Hf2Ta2B2C3 [P-6m2, hexagonal] / DFT (r2SCAN) / bulk modulus: 289 GPa
LiAlSi2As4 [P-42c, tetragonal] / DFT (r2SCAN) / bulk modulus: 66 GPa
dimolybdenum trioxide [Pbca, orthorhombic] / r²SCAN+U / bulk modulus: 203 GPa
KZn4P3 [Cmcm, orthorhombic] / DFT (r2SCAN) / bulk modulus: 65 GPa
Al(PO3NH3)(SO4) [P3, trigonal] / r²SCAN+rVV10 / bulk modulus: 47 GPa
cubic molybdenum monocarbide / DFT (r2SCAN) / bulk modulus: 349 GPa
PrFeGe2 [P-1, triclinic] / DFT (r2SCAN) / bulk modulus: 86 GPa
CdZr3Se3S4 [R-3, rhombohedral] / r²SCAN+rVV10 / bulk modulus: 42 GPa
Zr4BN [P4122, tetragonal] / DFT (r2SCAN) / bulk modulus: 125 GPa
BaIrAs3 [I4mm, tetragonal] / DFT (r2SCAN) / bulk modulus: 94 GPa
Hf4CdB6Bi [P3m1] / DFT (PBEsol) / bulk modulus: 126 GPa
silver metaniobate [R3c, rhombohedral] / DFT (r2SCAN) / bulk modulus: 146 GPa
NaAc2SbO6 [P21/c, monoclinic] / DFT (r2SCAN) / bulk modulus: 95 GPa
NiIn3 [Cm, monoclinic] / DFT (r2SCAN) / bulk modulus: 72 GPa
C40 niobium digermanide / DFT (PBEsol) / bulk modulus: 159 GPa
MgZrInB3 [R-3m, rhombohedral] / DFT (r2SCAN) / bulk modulus: 121 GPa
ThOs2P2 [C2/c, monoclinic] / DFT (r2SCAN) / bulk modulus: 192 GPa
Sc4AsTe4 [I4/m, tetragonal] / DFT (r2SCAN) / bulk modulus: 52 GPa
CaGd3Tb4N8 [I4/mmm, tetragonal] / DFT (r2SCAN) / bulk modulus: 156 GPa
Ti17Ru31Ge16 [I-43m] / DFT (r2SCAN) / bulk modulus: 244 GPa
Ti9O17 [C2/m, monoclinic] / DFT (r2SCAN) / bulk modulus: 146 GPa
MnCo5Pt4 [C2/m, monoclinic] / DFT (r2SCAN) / bulk modulus: 205 GPa
Th3Au4Sn4 [I-42m] / DFT (r2SCAN) / bulk modulus: 73 GPa
Mg6SnO8 [Fm-3m, cubic] / DFT (r2SCAN) / bulk modulus: 139 GPa